First-principles data

* α-cristobalite SiO2 (101) with silanol number αOH = 4.9 nm⁻² (single silanols), C atom (in C4H11OSi; bonded to 3 H and Si; one of 2 alike) of the adsorbed product of the step O-H* + SiMe3(OEt) → O-SiMe2(OEt)* + CH4, θ = 0.61 nm⁻²: PBEsol ΔSCF on r2SCAN+rVV10 geometries (remark: its lab check passed, but had no case like this; the product may have lower forms) carbon 1s ionisation energy referred to the adsorbate-free surface's vacuum level after calibration against a single measured line 290.14 eV
* adsorbate-free cubic-phase TaN(100) with structural distortion, C atom (bonded to H and 2 O, and to N of the surface) of intact adsorbed HCOOH, θ = 0.65 nm⁻²: r2SCAN ΔSCF on r2SCAN+rVV10 geometries (remark: its lab check passed, but had no case like this; the thin slab distorts; the surface is metastable, as it has a lower form; the slab is probably too thin, so it may be 0.4 eV off; at best metastable, as a reacted form is lower) binding energy of the C 1s photoemission line (zero at the Fermi level, calibrated using one measured line) 288.78 eV
* (2×2) phase of fcc-site O on Ir(111) at 1/4 ML coverage, C atom (bonded to H, 2 C and Mg; one of 5 alike) of intact adsorbed MgCp2, θ = 0.98 nm⁻²: r2SCAN ΔSCF on r2SCAN+rVV10 geometries (remark: its lab check passed, but had no case like this; partly dissociated, with a bond stretched by over 18%) binding energy of the C 1s photoemission line (zero at the Fermi level, calibrated using one measured line) 283.85 eV
* aminated monoclinic HfO2(001), with 3.8 bridging NH2 and 3.8 bridging OH per nm², C atom (bonded to 2 H, C and S) of intact adsorbed EtSH, coverage 0.95 per nm²: PBEsol ΔSCF on r2SCAN+rVV10 geometries (remark: its lab check passed, but had no case like this; the surface is metastable, as it has a lower form) carbon 1s ionisation energy referred to the adsorbate-free surface's vacuum level after calibration against a single measured line 290.62 eV
* pristine p(2×2)-reconstructed Si(100) with buckled dimers, C atom (in CH3; bonded to 3 H, and to Si of the surface) of reacted AlMe2Cl (split into CH3AlCl (on Si) and CH3 (on Si)), θ = 0.85 nm⁻²: HSE06 ΔSCF on r2SCAN+rVV10 geometries (remark: its lab check passed, but had no case like this; other products may be lower) carbon 1s ionisation energy referred to the adsorbate-free surface's vacuum level after calibration against a single measured line 288.71 eV
* Mo(110), with half a layer of O in threefold hollows (2×1), C atom (in C2H6N; bonded to 3 H and N; one of 2 alike) of reacted Hf(NMe2)4 (split into C6H18HfN3 (on Mo and O) and C2H6N (on Mo)), coverage 0.89 per nm²: RPBE ΔSCF on r2SCAN+rVV10 geometries (remark: its lab check passed, but had no case like this; other products may be lower) binding energy of the C 1s photoemission line (zero at the Fermi level, calibrated using one measured line) 285.22 eV
* Ru(0001)-(2×2) with 0.25 ML of O in hcp sites, C atom (in C7H5O2Ru; bonded to H, 2 C and Ru; one of 5 alike) of reacted RuCpEt(CO)2 (split into C7H5O2Ru (on Ru) and C2H5 (on Ru)), θ = 0.99 nm⁻²: r2SCAN ΔSCF on r2SCAN+rVV10 geometries (remark: its lab check passed, but had no case like this; other products may be lower) binding energy of the C 1s photoemission line (zero at the Fermi level, calibrated using one measured line) 284.68 eV
* amorphous Al2O3 surface at a coverage of 7.2 F atoms per nm², C atom (in CH3; bonded to 3 H, and to Al of the surface) of reacted GaMe3 (split into C2H6Ga (on F) and CH3 (on Al)), θ = 0.90 nm⁻²: r2SCAN ΔSCF on r2SCAN+rVV10 geometries (remark: its lab check passed, but had no case like this; one small patch, and a learned potential made the glass; the surface is metastable, as it has a lower form; other products may be lower) carbon 1s ionisation energy referred to the adsorbate-free surface's vacuum level after calibration against a single measured line 289.80 eV
* clean C54-TiSi2(001), C atom (bonded to 3 H and O) of intact adsorbed MeOH, θ = 0.64 nm⁻²: PBEsol ΔSCF on r2SCAN+rVV10 geometries (remark: its lab check passed, but had no case like this; the thin slab distorts; the surface is metastable, as it has a lower form) binding energy of the C 1s photoemission line (zero at the Fermi level, calibrated using one measured line) 287.20 eV
* bare Pnma-NiSi(010) (shortest cell edge along b), C atom (in CH3; bonded to 3 H, and to Si of the surface) of reacted ZnMe2 (split into CH3Zn (on Ni and Si) and CH3 (on Si)), θ = 0.89 nm⁻²: r2SCAN ΔSCF on r2SCAN+rVV10 geometries (remark: its lab check passed, but had no case like this; the thin slab distorts; the surface is metastable, as it has a lower form; other products may be lower) binding energy of the C 1s photoemission line (zero at the Fermi level, calibrated using one measured line) 283.50 eV
* gaseous tris(isopropylcyclopentadienyl)lanthanum (La(iPrCp)3), C atom (bonded to 3 H and C; the higher in binding energy of 2 such; one of 2 alike), isolated gas-phase molecule: PBEsol ΔSCF on r2SCAN+rVV10 geometries (remark: its lab check passed, but lacked some of these elements) binding energy Eb of the carbon 1s level with respect to the vacuum level on a scale anchored to one measured peak 290.33 eV, C 1s binding energy shift relative to C bonded to 4 H in gas-phase CH4 -0.51 eV
* bare amorphous InGaZnO4, C atom (bonded to 3 H and C; 0.2 Å above the adsorbate-free surface's top heavy atom; one of 2 alike) of intact adsorbed InEt3, coverage 0.86 per nm²: HSE06 ΔSCF on r2SCAN+rVV10 geometries (remark: its lab check passed, but had no case like this; one small patch, and a learned potential made the glass; at best metastable, as a reacted form is lower) carbon 1s ionisation energy referred to the adsorbate-free surface's vacuum level after calibration against a single measured line 290.20 eV